{"compound": "Li2TaNbO6", "space_group": "R-3, No. 148", "method": "PBEsol", "directionally averaged hole effective mass (harmonic mean) [m_e]": 1.838}